indium gallium zinc oxide (InGaZnO4) (P2/m), aluminum incorporated on the gallium sublattice adjacent to an interstitial fluorine atom, Ga and Zn ordered in rows, charge 0, spin 1/2, about C1 symmetry, nucleus: In with 6 O at 2.14 to 2.25 Å, 4.94 Å from the atom with the most spin by r2SCAN on HSE06 geometries (remark: the isotropic part lacks core polarization) → A_iso(¹¹⁵In) -7.87 MHz, axial hyperfine parameter b for indium-115 (with A∥ = a + 2b) 0.28 MHz
c-indium sesquioxide, nickel incorporated on the indium sublattice, charge 0, spin 1/2, on the In site with 6 O at a mean 2.18 Å, about Ci symmetry, nucleus: In with 6 O at 2.13 to 2.24 Å, 3.27 Å from the atom with the most spin, mean of 2 alike by r2SCAN on HSE06 geometries (remark: the isotropic part lacks core polarization) → A_iso(¹¹⁵In) 0.40 MHz, axial hyperfine parameter b for indium-115 (with A∥ = a + 2b) 0.39 MHz
cubic indium(III) phosphide (F-43m), indium vacancy, charge -2, spin 1/2, about C3v symmetry, nucleus: In with 4 P at 2.53 to 2.60 Å, 6.37 Å from the atom with the most spin, mean of 3 alike by PBEsol on HSE06 geometries (remark: the isotropic part lacks core polarization) → A_iso(¹¹⁵In) 26.5 MHz, axial hyperfine parameter b for indium-115 (with A∥ = a + 2b) 4.32 MHz
monoclinic hafnium dioxide (P21/c), indium incorporated on the hafnium sublattice adjacent to an oxygen vacancy, charge -2, spin 1/2, on the O site with 3 Hf at a mean 2.08 Å, about C1 symmetry, nucleus: In with 3 O at 2.17 to 2.36 Å, part of the defect, 3.06 Å from the atom with the most spin by HSE06 (remark: the isotropic part lacks core polarization) → A_iso(¹¹⁵In) -323 MHz, axial hyperfine parameter b for indium-115 (with A∥ = a + 2b) 16.5 MHz